Computed values

We ran DFT (PBEsol) on Zr-substituted perovskite SrTiO₃ (1 Zr on Ti sites per 4 formula units) ((001)-oriented film under -1% epitaxial strain, P1 symmetry, pseudocubic axes a ≤ b, monodomain at 0 K and fixed strain) (remark: the same calculation in r2SCAN+rVV10 missed its lab check; a very soft mode makes the permittivity uncertain normal to the film; for one orientation of the dopants; the cell is polar, so this may be a frozen ferroelectric's response; its symmetry isn't settled; omits the quantum motion that keeps real SrTiO3 non-polar) and found that its lowest principal static permittivity is 49.8, its middle principal static permittivity is 195 and its highest principal static permittivity is 237.
When an ordered monolayer of the alcohol C12H26O (R-OH → RO* + H*, R = dodecyl, H* on a surface anion) on bare α-Al2O3(0001) (2.56 molecules per nm², 1 per cell) is calculated with BEEF-vdW on rev-vdW-DF2 geometries (remark: this kind of calculation missed its lab check; such changes were mostly too negative), the change in work function on coating (the step in the vacuum level, with no band bending) is 0.90 eV.